Computed values

According to HSE06, TaO2I in Cmcm has a calculated energy gap of 1.5 eV.
At the r2SCAN+rVV10 level, Ra₂HgBi₂ in Cmc2₁, orthorhombic shows a calculated energy gap of 0.0 eV.
Measurements on SiO2 (phase not stated) find a band gap of 9.0 eV (300 K). At the HSE06 level, beta-tridymite silica shows a calculated energy gap of 7.2 eV.
According to HSE06, LiCaF₃ in Cmcm, orthorhombic has a calculated energy gap of 10.3 eV.
According to PBE, Ti₃PtB₄ in P6̄m2, hexagonal (NM calculation) has a calculated energy gap of 0.0 eV.
According to r2SCAN+U, UPuCl8 in I-4 has a calculated energy gap of 0.6 eV.
According to HSE06, SrBeSiO4 in I-4 has a calculated energy gap of 6.9 eV.
According to an optimally tuned hybrid with spin-orbit coupling, Cs₂MgHgF₆ in Fm3̄m, cubic has a calculated energy gap of 7.4 eV.
According to r²SCAN, FeNiSi₂ in Fm3̄m, cubic has a calculated energy gap of 0.0 eV.
According to r2SCAN+U+rVV10, titanium tribromide in Cmcm, orthorhombic has a calculated energy gap of 1.3 eV.
According to r2SCAN+rVV10, Mn₂VBr₆ in P2/m, monoclinic has a calculated energy gap of 1.7 eV.
When ZnTe (sphalerite, F-43m) is measured, the band gap is 2.2 eV. According to HSE06, zinc telluride in P6₄22, hexagonal has a calculated energy gap of 1.4 eV.